ordered Si0.5Ge0.5NF (Cmmm) was studied in GW (G0W0 from PBE), where its calculated Eg equals 3.19 eV.